Computed values

## hexagonal Ba₃SrNb₂O₉ [#194], uniaxial [11̄00] strain of -1.5%
DFT (PBEsol) results
directionally averaged hole effective mass (harmonic mean): 2.381 mₑ
strain energy: 1.551 meV atom⁻¹
uniaxial tensile stress (negative in compression): -1.901 GPa

## Ga8Te2Se5S [P3m1], -1.5% uniaxial strain along [11-20], other dimensions held
PBE+D3(BJ) results
directionally averaged hole effective mass (harmonic mean): 0.265 mₑ
strain energy: 1.811 meV atom⁻¹
uniaxial tensile stress (negative in compression): -1.388 GPa

## orthorhombic Ga₅AlP₆ [#21], +1.2% equibiaxial strain in (001)
GLLB-SC results
directionally averaged hole effective mass (harmonic mean): 0.291 mₑ

## monoclinic HfSiO₄ [#5]
DFT (PBEsol) results
remark: doubtful
directionally averaged hole effective mass (harmonic mean): 2.087 mₑ

## orthorhombic CaTi₂O₅ [#59], under 10 GPa
DFT (PBE) results
directionally averaged hole effective mass (harmonic mean): 2.089 mₑ

## hexagonal ordered Cs₃SeI₀.₅Cl₀.₅ [#187]
DFT-LDA results
directionally averaged hole effective mass (harmonic mean): 2.690 mₑ

## triclinic Hf₄SO₇ [#1], uniaxial [010] strain of +1%
DFT (PBE) results
directionally averaged hole effective mass (harmonic mean): 1.536 mₑ

## β-Si₃N₄ [#176], (101̄0) biaxial strain, ε∥ = +2%, ε⊥ = 0
DFT (PBE) results
directionally averaged hole effective mass (harmonic mean): 1.001 mₑ
strain energy: 13.99 meV atom⁻¹
mean in-plane stress (negative in compression): 10.10 GPa

## orthorhombic Y₂O₃ [#60]
DFT (PBE) results
remark: doubtful
directionally averaged hole effective mass (harmonic mean): 1.753 mₑ

## monoclinic Rb₄Si₂GeCS₂ [#8], [100] axis strained by +2.4%, remaining dimensions unchanged
GLLB-SC results
remark: doubtful
directionally averaged hole effective mass (harmonic mean): 2.109 mₑ

## rhombohedral Sr₃MgPtO₆ [#167], [11̄00] axis strained by +1.6%, remaining dimensions unchanged
revPBE results
remark: doubtful: the differences between the cells may be largely numerical noise or rounding
directionally averaged hole effective mass (harmonic mean): 1.808 mₑ

## monoclinic In₂GeSiO₇ [#8], (001) biaxial strain, ε∥ = -2.25%, ε⊥ = 0
DFT (PBEsol) results
directionally averaged hole effective mass (harmonic mean): 1.978 mₑ
mean in-plane stress (negative in compression): -6.640 GPa

## trigonal ordered Ge₀.₅Si₀.₅O₂ [#150]
BLYP results
remark: doubtful
directionally averaged hole effective mass (harmonic mean): 2.332 mₑ

## tetragonal La₃Ge₂N₃O₄ [#119]
LAK results
directionally averaged hole effective mass (harmonic mean): 1.139 mₑ

## ScInSi2O7 [C2], +2% biaxial strain in the (010) plane, other dimensions held
DFT (PBEsol) results
remark: doubtful
directionally averaged hole effective mass (harmonic mean): 2.317 mₑ

## rhombohedral Sr₂HgB₂O₆ [#166], in the Ba₂HgB₂O₆ lattice
DFT (PBE) results
remark: doubtful
directionally averaged hole effective mass (harmonic mean): 1.538 mₑ

## orthorhombic ordered Cd₀.₂Zn₀.₈S₀.₂Se₀.₈ [#44], +2.4% [001]/[100] shear strain
DFT (PBEsol) results
directionally averaged hole effective mass (harmonic mean): 0.234 mₑ
strain energy: 1.477 meV atom⁻¹
shear stress τ: 0.864 GPa

## GaBNAs [P-6m2]
r2SCAN+D4 results
directionally averaged hole effective mass (harmonic mean): 0.112 mₑ

## B1 SrSe, uniaxial [001] strain of +2.4%
DFT (PBEsol) results
directionally averaged hole effective mass (harmonic mean): 0.406 mₑ
strain energy: 4.846 meV atom⁻¹
uniaxial tensile stress (negative in compression): 2.125 GPa

## TiSiC2 [R3m], +2% biaxial strain in the (0001) plane
WC results
directionally averaged hole effective mass (harmonic mean): 1.344 mₑ

## hexagonal ordered GaSe₀.₅S₀.₅ [#186]
PBE+D3(BJ) results
directionally averaged hole effective mass (harmonic mean): 0.320 mₑ

## PbSn5O6 [P4mm]
rev-vdW-DF2 results
directionally averaged hole effective mass (harmonic mean): 1.818 mₑ

## monoclinic AlIn₂Ga₃N₆ [#8], [100] axis strained by +1.5%, remaining dimensions unchanged
DFT (PBE) results
directionally averaged hole effective mass (harmonic mean): 0.320 mₑ
strain energy: 2.280 meV atom⁻¹
uniaxial tensile stress (negative in compression): 3.929 GPa

## monoclinic Na₃BN₂ [#14], +0.8% equibiaxial strain in (100)
DFT (PBEsol) results
directionally averaged hole effective mass (harmonic mean): 3.429 mₑ
strain energy: 0.387 meV atom⁻¹
mean in-plane stress (negative in compression): 0.635 GPa

## monoclinic ordered Ge₀.₅Sn₀.₅Cl₂ [#12]
DFT-LDA results
remark: doubtful
directionally averaged hole effective mass (harmonic mean): 1.483 mₑ

## baddeleyite-type HfO₂
DFT (PBE) results
directionally averaged hole effective mass (harmonic mean): 2.472 mₑ

## tetragonal Bi₂VAsO₈ [#82]
DFT (PBEsol) results
directionally averaged hole effective mass (harmonic mean): 1.190 mₑ

## ScHO2 [Cmc21], at 2 GPa
r2SCAN+rVV10 results
remark: doubtful
directionally averaged hole effective mass (harmonic mean): 1.063 mₑ

## trigonal ordered W₀.₅Mo₀.₅SSe [#164], uniaxial [11̄00] strain of +0.5%
GFN1-xTB (tight binding) results
remark: doubtful: it relaxed to a cell whose proportions differ from the given one's by over 8%
directionally averaged hole effective mass (harmonic mean): 0.945 mₑ
strain energy: 0.226 meV atom⁻¹
uniaxial tensile stress (negative in compression): 0.778 GPa

## rhombohedral Li₈HfO₆ [#148], (0001) biaxial strain, ε∥ = +2%, ε⊥ = 0
GLLB-SC results
directionally averaged hole effective mass (harmonic mean): 1.568 mₑ

## wadsleyite (Mg2SiO4) [Imma], +0.5% uniaxial strain along [001]
DFT (PBEsol) results
remark: doubtful
directionally averaged hole effective mass (harmonic mean): 2.323 mₑ

## Bi₂S₃, two-dimensional (2D) nanosheet, under an in-plane biaxial strain of -2%
SCAN results
directionally averaged hole effective mass (harmonic mean): 0.522 mₑ